We ran HSE06 on r2SCAN geometries on a Zn atom (bonded to 4 O at 1.92 to 2.14 Å) in In-Ga-Zn oxide (amorphous, 2:1:3 metal atomic ratio) (melt-quench model no. 1, without defects) (remark: such values missed their lab check; a learned potential made the glass) and found that its quadrupole coupling C_Q of ⁶⁷Zn is 24.9 MHz.
We ran r2SCAN on a Zn atom (neighbours O at 1.98, 1.99 and 1.99 Å; H at 1.63 Å; nearest metal Zn at 2.86 Å; 1.63 Å from the defect) at interstitial H (charge -1; as H on metal; nearest metals Zn at 1.6 Å, Zn at 1.7 Å, Zn at 2.9 Å, In at 2.9 Å and Ga at 3.0 Å) in In-Ga-Zn oxide (amorphous, 5:1:3 metal atomic ratio) (remark: such values missed their lab check; a learned potential made the glass; usually not the lowest form at this charge) and found that its quadrupole coupling C_Q of ⁶⁷Zn is -8.2 MHz and its field-gradient asymmetry η is 0.30.
When a Zn atom (bonded to 4 O; 3.96 Å from the defect) at interstitial H (charge -1; as a hydroxyl; nearest metals Zn at 2.2 Å, Zn at 2.3 Å, In at 2.5 Å, In at 2.6 Å and In at 2.6 Å) in amorphous InZnO_x (In/Zn = 1/3) is calculated with r2SCAN (remark: such values missed their lab check; a learned potential made the glass; it may ionize in a larger cell; metals trap two of the electrons, and in HSE06 such forms are almost never as stable as charge +1; includes a lasting rearrangement of the glass), the quadrupole coupling C_Q of ⁶⁷Zn is 18.0 MHz and the field-gradient asymmetry η is 0.76.
When a Zn atom (bonded to 5 O; 3.07 Å from the defect) at an O vacancy (charge +2; the missing O was bonded to 1 In and 3 Zn; nearest metals Zn at 2.4 Å, Zn at 2.4 Å, Zn at 2.4 Å, In at 2.6 Å and Zn at 3.1 Å) in In-Ga-Zn oxide (amorphous, 1:1:4 metal atomic ratio) is calculated with LAK on r2SCAN geometries (remark: such values missed their lab check; a learned potential made the glass; includes a lasting rearrangement of the glass), the quadrupole coupling C_Q of ⁶⁷Zn is 23.8 MHz.
We ran r2SCAN on a Zn atom (bonded to 4 O; 3.24 Å from the defect) at an O vacancy holding two H (charge +2; as one H on metal and a hydroxyl; the missing O was bonded to 2 In, 1 Ga and 1 Zn; nearest metals In at 1.6 Å, Ga at 2.4 Å, In at 2.5 Å, Zn at 2.8 Å and In at 3.7 Å) in In-Ga-Zn oxide (amorphous, 4:1:1 metal atomic ratio) (remark: such values missed their lab check; a learned potential made the glass) and found that its quadrupole coupling C_Q of ⁶⁷Zn is 33.6 MHz and its field-gradient asymmetry η is 0.36.
We ran r2SCAN on a Zn atom (bonded to 4 O; 2.46 Å from the defect) at interstitial H (charge -1; as a hydroxyl; nearest metals Ga at 2.4 Å, Zn at 2.5 Å, In at 2.5 Å, Zn at 3.0 Å and In at 3.0 Å) in amorphous InGaZnO4 of low density (4.75 g/cm³) (remark: such values missed their lab check; a learned potential made the glass; it may ionize in a larger cell; metals trap two of the electrons, and in HSE06 such forms are almost never as stable as charge +1) and found that its quadrupole coupling C_Q of ⁶⁷Zn is 20.9 MHz and its field-gradient asymmetry η is 0.60.
We ran LAK on r2SCAN geometries on a Zn atom (bonded to 4 O; 3.67 Å from the defect) at an O vacancy (charge +2; the missing O was bonded to 2 In and 2 Zn; nearest metals Zn at 1.9 Å, In at 2.2 Å, In at 2.3 Å, Zn at 2.5 Å and In at 3.6 Å) in In-Ga-Zn oxide (amorphous, 3:1:2 metal atomic ratio) (remark: such values missed their lab check; a learned potential made the glass) and found that its quadrupole coupling C_Q of ⁶⁷Zn is -14.4 MHz.
When a Zn atom (bonded to 4 O at 1.91 to 2.03 Å) (the highest in coupling of 3 such) in amorphous InZnO_x (In/Zn = 1/1) (melt-quench model no. 1, without defects) is calculated with r2SCAN (remark: such values missed their lab check; a learned potential made the glass; the sign means little, as η is near 1), the quadrupole coupling C_Q of ⁶⁷Zn is 15.4 MHz and the field-gradient asymmetry η is 0.95.